{"compound": "clean (110) surface of molybdenum", "system": "surface Mo atom (bonded to 10 Mo, and to 2 C and O of the adsorbate; 0.3 Å above the adsorbate-free surface's top heavy atom) beside the adsorbed product of the step W(CO)5* → W(CO)4* + CO* (earlier: W(CO)6 dissociates at its bond to CO), areal coverage of 0.89 per square nanometer", "method": "PBEsol ΔSCF on r²SCAN+rVV10 geometries", "remark": "its lab check passed, but had no case like this; the product may have lower forms", "core-level Mo 3d5/2 binding energy (from the Fermi level, calibrated to one measured line) [eV]": 228.12, "core-level Mo 3d5/2 binding-energy shift (relative to the substrate's own line) [eV]": 0.23}